Simulation summary

We ran PBEsol on HSE06 geometries on C on O's site next to a vacancy of O in HfO2 (Pca21) (charge +1, spin 1/2, on the O site with 4 Hf at a mean 2.18 Å and the O site with 4 Hf at a mean 2.18 Å, about C1 symmetry, nucleus: Hf with 6 O at 2.06 to 2.34 Å and 1 C at 2.44 Å, 2.44 Å from the atom with the most spin) (remark: this charge is never the stable one; the electron may be partly the host's own; the isotropic part lacks core polarization) and found that its isotropic ¹⁷⁷Hf hyperfine coupling a is 24.2 MHz and its axial ¹⁷⁷Hf hyperfine coupling b (A∥ = a + 2b) is 6.90 MHz.